## HfLu (P-6m2)
PBE results
formation energy: 0.1 eV per atom

## trigonal SnGe3Si8 (P3m1, no. 156), +2% strain applied along the [0001] axis
PBE results
calculated bandgap energy: 0.0 eV